DFT results

Heusler VMn2Al (space group Fm-3m) by BLYP (remark: doubtful) => DOS near EF (about ±0.2 eV) 0.762 states/eV per atom, mean Fermi velocity ⟨vF⟩ 2.059 10⁵ m/s, spin polarisation near the Fermi level -95.66 %, largest on-site spin moment 1.422 Bohr magnetons [measured: ordered moment 1.5 μB (L21, for Mn, 298 K, neutron powder diffraction)]
InGaTe2 (space group P-6m2) by PBE+D3(BJ) => isotropic shear modulus μ (Hill approximation) 14.80 GPa, VRH Young's modulus 36.95 GPa, C11 59.58 GPa, C12 17.29 GPa, C13 10.16 GPa, C33 35.11 GPa
Mo5B2Si (space group I4/mcm), (001) plane strained biaxially by +1.2% by r²SCAN => out-of-plane strain ε⊥ for the (001) orientation -1.100 %
K3PS4 (space group I-42m) by PBEsol => calculated band gap 2.52 eV
KLaHf2O6 (space group Amm2) by PBEsol (remark: doubtful: it includes the strain energy of another functional's geometry) => formation energy -3.30 eV per atom
TiHfCN (space group P4/mmm), (001) plane strained biaxially by +1.5% by WC => DOS near EF (about ±0.2 eV) 0.292 states/eV per atom, mean Fermi velocity ⟨vF⟩ 6.732 10⁵ m/s, E_strained − E_unstrained 9.507 meV atom⁻¹, average of the two in-plane principal stresses (tension taken as positive) 9.482 GPa
Al6SbAs5 (space group P3m1) by PET-OMat-S (machine-learned potential) => isotropic shear modulus μ (Hill approximation) 37.02 GPa, VRH Young's modulus 92.92 GPa, C11 117.3 GPa, C12 37.82 GPa, C13 32.16 GPa, C33 129.6 GPa
Ga2BAs3 (space group P3m1), under 1.5 GPa pressure by r²SCAN => cell volume per atom 19.4 A^3/atom
HfZr3AlN3 (space group P-6m2) by PET-OMAD-S (machine-learned potential) => formation energy -1.61 eV per atom
SnCdSSe (space group Pmm2) by HSE06 => calculated min. direct gap 1.567 eV
Nb4CN3 (space group P3m1), P3m1 configuration, 12% heteroatomic pairs by r²SCAN => DOS near EF (about ±0.4 eV) 0.396 states/eV per atom, total energy with respect to the P-6m2-ordered phase -25.02 meV atom⁻¹
W2Mo3 (space group Fmmm) by PBEsol => DOS near EF (about ±0.2 eV) 0.543 states/eV per atom